| crystal | space group | case | experiment | functional | remark | magnetic moment [μB/atom] |
|---|---|---|---|---|---|---|
| K2CoPtF6 | P4/mmm | - | - | WC | doubtful: a missing or small moment may come from starting with too little spin, or none | 0.25 |
| thortveitite-type manganese pyrophosphate | C2/m | (100) plane strained biaxially by +0.5% | - | r2SCAN meta-GGA | - | 0.91 |
| CoFe2Ni | P3m1 | on the lattice of CoPd2Ni | - | DFT (PBEsol) | - | 1.93 |
| spinel zinc chromite | - | (001) plane strained biaxially by +2.4% | - | LDA+U | not the ground state | 0.86 |
| SRO | I4/mcm | - | SrRuO3 (GdFeO3-type orthorhombic perovskite, Pnma): saturation moment per atom = 0.32 μB (approximate) | DFT (PBEsol) | - | 0.35 |
| TiCu | P4/mmm | - | - | revPBE | - | 0.44 |
| rock-salt chromium nitride | Fm-3m | - | - | DFT (PBEsol) | not the ground state | 0.87 |
| gamma′-Fe4C | - | - | - | DFT (PBE) | - | 1.63 |